Formula	Symmetry	System	Theory	Result
Mg3CuAl3Ge2	P-62m	(10-10) surface, 17.4 Å film	r2SCAN-L	density of states within about 0.2 eV of the Fermi level 0.239 states/eV per atom
Ba$_2$SrPd$_4$Sn$_3$	P$\bar{4}$m2	neutral Pd-on-Sn antisite defect (Pd$_{\mathrm{Sn}}$) (4-fold site), 30-atom simulation cell	HISS	density of states within about 0.4 eV of the Fermi level 0.425 states/eV per atom